Computed values

When BaPdScSe3 (Pnma) is calculated with r2SCAN+rVV10, the minimum palladium–selenium bond distance d_min is 2.47 Å, the minimum scandium–selenium bond distance d_min is 2.69 Å and the minimum barium–selenium bond distance d_min is 3.20 Å.
We ran r2SCAN meta-GGA on KLiS (P63/mmc) and found that its average volume per atom is 22.7 A^3/atom.
When tetragonal CaYAu5Ga2 (P4/mmm) is calculated with r2SCAN meta-GGA, the spectral reflectance R(λ) at 450 nm is 63 %, the spectral reflectance R(λ) at 550 nm is 63 %, the spectral reflectance R(λ) at 633 nm is 62 % and the spectral reflectance R(λ) at 650 nm is 62 %.
We ran r2SCAN meta-GGA on orthorhombic K2InCl5·H2O (Pnma) and found that its principal component of the electric field gradient at the potassium site is 0.90 ×10²¹ V/m², its η of the EFG at K is 0.39, its unsigned quadrupole coupling constant (QCC) of K is 1.31 MHz, its maximum potassium nuclear quadrupole resonance (NQR) frequency is 0.673 MHz, its principal component of the electric field gradient at the indium site is -0.94 ×10²¹ V/m² and its η of the EFG at In is 0.19.
When hexagonal BaCu(CO3)F2 (P63/m) is calculated with r2SCAN+U, the energy above hull (E_hull) is 0.0 meV atom⁻¹ and the density ρ is 5.01 g cm⁻³.
When Sc5Ga2Bi (I4/mcm) is calculated with r2SCAN meta-GGA, the density of states at the Fermi energy including spin-orbit interaction is 0.85 per eV per atom.
We ran r2SCAN meta-GGA on RuAuAl2 (P4/mmm) and found that its Re(ε) at 633 nm is -4.7 and its ε2 at 633 nm is 14.
When Hf2Ti3Bi (Fmmm) is calculated with r2SCAN meta-GGA, the average volume per atom is 20.3 A^3/atom.
We ran r2SCAN meta-GGA on orthorhombic ordered VW0.5Mo1.5 (Cmmm) and found that its enthalpy of formation is -0.10 eV/atom.
When monoclinic CsCeTiS4 (P21/m) is calculated with r2SCAN+rVV10, the valence-band separation Ev1 − Ev2 within the VBM spin channel is 0.00 eV and the magnitude of the VBM offset between spin channels is 1.36 eV.
We ran r2SCAN meta-GGA on RhPdBi2 (P-3m1) and found that its Re(ε) at 633 nm is -11 and its ε2 at 633 nm is 17.
We ran r2SCAN meta-GGA on tetragonal Ba2CaAg3Sn4 (P-4m2) and found that its Bader partial charge averaged over Ba sites is 1.27 e, its Bader partial charge averaged over Ca sites is 1.35 e, its Bader partial charge averaged over Ag sites is -0.56 e and its Bader partial charge averaged over Sn sites is -0.55 e.